First-principles data

crystal & space group & system & method & result \\
\hline
monoclinic cobalt chromium rhodium selenide CoCrRhSe$_4$ & Cm, No. 8 & two-up, one-down spin sequence & LDA (VWN) & highest spin moment of any atom 2.170 μB; energy relative to the ferromagnetically initialized state 2.129 meV per Cr atom \\
cubic La-Co compound LaCo$_2$ & Fd$\bar{3}$m, No. 227 & magnetic ordering: ferromagnetic & DFT (PBEsol) & highest spin moment of any atom 0.075 μB \\